PtRh(100) slab in #129, film thickness 10.9 Å | r2SCAN | electronic density of states near the Fermi level (within about 0.2 eV): 1.697 states/eV per atom